Simulation summary

With DFT (PBEsol), we obtain for Na(Ca) in Ca2Mg3Ir (P63/mmc, hexagonal) (1 in every 12 substituted) a substitutional energy of 0.7 eV.
Calculations on Bi substituting for Sb in Ga4SnSb2Se (I-42m) (1 in 10) with r2SCAN meta-GGA yield a substitutional energy of 0.5 eV.